Ga1 Ni4 Sc1 [F-43m], neutral V_Ni center, 24-atom supercell, referenced to the pure elements by HSE06 hybrid DFT (remark: doubtful: it includes the strain energy of another functional's geometry) → formation energy E_f 1.13 eV
YCu2Sb2S2O4 [I4/mmm], neutral Sb vacancy, 44-atom cell, from the pure elements by r2SCAN+D3(BJ) → formation energy E_f 2.86 eV
Sn1 Ti1 V2 [P4_2/mmc], neutral Sn_Ti center, 32-atom supercell, referenced to the pure elements by OFR2 (remark: doubtful: it includes the strain energy of another functional's geometry) → formation energy E_f 1.04 eV
Sc3 Se1 [P1], neutral V_Sc center (14-fold site), 32-atom simulation cell, Sc-rich chemical potentials by PET-OMat-S (machine-learned potential) → formation energy E_f 1.72 eV
Ta2Te2Se, neutral Te vacancy (site 1 of 2) in a sheet, 30-atom cell, from the pure elements by r2SCAN meta-GGA → formation energy E_f 2.60 eV
Fe1 Mg1 Pt1 Rh1 [F-43m], neutral Rh_Mg center, 32-atom supercell, referenced to the pure elements by MACE-MPA-0 (machine-learned potential) → formation energy E_f 1.86 eV
Cd6SSe2Te3 [C222], neutral F interstitial, 24-atom cell, from the pure elements by r2SCAN meta-GGA → formation energy E_f -2.25 eV
Sn3PtS8 [R-3m], neutral Sn-on-S antisite (next to 1 Pt and 2 Sn), 24-atom cell, from the pure elements by HSE06+D3(BJ) (remark: doubtful: it includes the strain energy of another functional's geometry) → formation energy E_f 1.48 eV